compound & symmetry & case & theory & remark & result \\
\hline
NiZnAl$_4$ (110) surface & I4$_1$/amd & 10.2 Å thin film & BEEF-vdW & - & theoretical energy gap 0.00 eV \\
La2AuGe & P4/mmm & neutral La-on-Au antisite, 32-atom cell & r2SCAN & - & average DOS within approximately ±0.4 eV of the Fermi level 0.829 states/eV per atom \\
V2Pt3Se5Te5 & P1 & neutral Pt vacancy (site 1 of 3), 30-atom cell & r2SCAN+rVV10 & - & average DOS within approximately ±0.4 eV of the Fermi level 0.344 states/eV per atom; spin polarisation in the vicinity of the Fermi level 30.86 %; total spin magnetic moment of the cell 3.245 μ_B; highest spin moment of any atom 1.353 μ_B \\
HfTiAuCu (110) surface & P4mm & 4.6 Å thin film & LDA & doubtful & average DOS within approximately ±0.2 eV of the Fermi level 1.112 states/eV per atom \\
Sc$_2$Te$_3$ (11$\bar{2}$0) surface & R$\bar{3}$ & 10.6 Å thin film & EV93 & - & electron affinity (EA) 4.46 eV \\
Ta$_2$NbP$_3$ & - & (10$\bar{1}$0)-oriented film, film thickness ca. 10 Å, Miller–Bravais indices {11-20} in the hexagonal parent, W substitution at the outermost Ta positions & PBEsol & - & mean nearest-neighbor separation 2.457 Å; thickness between the outermost atoms 8.347 Å; nearest-neighbor distance between a substituted site and the rest of the film 2.386 Å \\
NiAlS$_2$ (110) surface & I$\bar{4}$2d & 7.3 Å thin film & HSEsol & doubtful: this k-mesh is coarse for a metal & electron affinity (EA) 4.07 eV \\
Cu$_4$Al$_3$ & R$\bar{3}$ & - & HSE06 & - & formation energy from the elements -0.21 eV per atom \\
ScZnIn & P31m & Ag atom occupying a Zn lattice site (next to 3 In and 6 Sc), 1 in every 9 substituted & PET-MAD-S 1.6 (machine-learned potential) & - & ΔE$_{sub}$ 0.09 eV \\
Sr2CoTaO6 & Fm-3m, No. 225 & iridium replacing cobalt, 1 of 4 replaced & PBEsol & doubtful & ΔE$_{sub}$ 3.19 eV \\
Mg$_2$V$_2$O$_7$ (110) surface & C2/m & 15.1 Å thin film & r2SCAN+D3(BJ) & - & surface formation energy 0.84 J/m² \\
BaMg$_6$Ag$_4$ & P$\bar{6}$m2 & neutral Ag on the Mg site (12-fold site), 33-atom simulation cell & r2SCAN+SOC & - & average DOS within approximately ±0.4 eV of the Fermi level 0.501 states/eV per atom \\
Y$_2$FeZnC & P4/mmm & neutral C vacancy, 30-atom simulation cell & r2SCAN & doubtful & average DOS within approximately ±0.4 eV of the Fermi level 0.552 states/eV per atom; spin polarisation in the vicinity of the Fermi level -8.92 %; total spin magnetic moment of the cell 2.524 μ_B; highest spin moment of any atom 2.102 μ_B \\
Ce$_2$Si$_7$ & Cmmm & - & LDA & - & average DOS within approximately ±0.4 eV of the Fermi level 1.057 states/eV per atom \\
Hf3Si & Pm-3n & - & r2SCAN & - & average DOS within approximately ±0.4 eV of the Fermi level 1.010 states/eV per atom \\
Co2Al5 & P63/mmc & Ga substituting for Co (12-fold site), 1 in 8 & AM05 & - & average DOS within approximately ±0.4 eV of the Fermi level 0.358 states/eV per atom \\
Rh$_9$BiP$_5$ & P1 & near configuration & HSE06 & doubtful: it includes the strain energy of another functional's geometry & pairwise interaction energy ΔE$_{int}$ (positive = repulsive) 0.784 eV \\
YSc4In3N8 & Pm & - & r2SCAN+D3(BJ)-ATM & - & theoretical maximum bandgap in the neighbourhood of the Fermi energy 1.576 eV; theoretical E$_{LUMO}$ − E$_{HOMO}$ 1.576 eV \\
Nb$_5$Mn & P4/mmm & - & HSE06 & - & average DOS within approximately ±0.2 eV of the Fermi level 0.795 states/eV per atom \\
NaZr$_2$AsTe$_2$ & R$\bar{3}$m & neutral As vacancy, 24-atom simulation cell & r2SCAN & - & average DOS within approximately ±0.4 eV of the Fermi level 0.386 states/eV per atom \\
Sc2InS & R3m & (11-20) surface, 5.3 Å film & rev-vdW-DF2 & - & WF 3.58 eV \\
YSi$_3$ & I4/mmm & Cd atom occupying an Y lattice site (site 2 of 2), 1 in every 8 substituted & MACE-MPA-0 (machine-learned potential) & - & ΔE$_{sub}$ 3.15 eV \\
HfNi$_5$RuZn & Amm2 & - & r2SCAN & - & mass density 10.72 g cm⁻³; mean nearest-neighbor separation 2.503 Å; unit-cell edge length a 4.159 Å; unit cell dimension b 5.222 Å; lattice constant c 9.111 Å; mean interatomic distance between nickel and its 12 nearest neighbouring atoms 2.591 Å \\
V$_2$Mo$_2$Al$_3$ & R$\bar{3}$m & Ta atom occupying a Mo lattice site, 1 in every 8 substituted & HSE06 & - & average DOS within approximately ±0.4 eV of the Fermi level 0.500 states/eV per atom \\
SrMnSb2 & P4/nmm & (101) surface, 8.1 Å film & HSE06 & not the ground state; doubtful & WF 3.78 eV \\
MoAs (11$\bar{2}$0) surface & P$\bar{6}$m2 & 10.0 Å thin film & HSE06 & - & WF 4.70 eV \\
Mg$_2$HgZnSe$_4$ & I$\bar{4}$ & - & PET-OMat-S (machine-learned potential) & - & transverse sound velocity v$_t$ of the polycrystalline aggregate 1.929 km s⁻¹; Θ$_D$ (elastic) 214.7 K \\
wurtzite ZnSe & - & Si atom occupying a Se lattice site, 1 in every 18 substituted & r2SCAN+D3(BJ) & - & total spin magnetic moment of the cell 2 μ_B; highest spin moment of any atom 0.468 μ_B \\
Zr$_4$AuSnC$_2$ & P$\bar{6}$m2 & neutral C vacancy, 32-atom host supercell, chemical potentials taken from the elemental phases & MACE-MPA-0 (machine-learned potential) & - & E$_f$ 2.69 eV \\
Sc2Pd2Sn & R-3m & - & HSE06 & - & theoretical energy gap 0.00 eV \\
BaMg & P4/mmm & (101) surface, 12.1 Å film & HSE12s & - & theoretical energy gap 0.00 eV \\
Ni$_3$CuSn$_3$ (010) surface & Cm & 6.1 Å thin film & HSE06 & doubtful: it includes the strain energy of another functional's geometry & surface formation energy 1.07 J/m² \\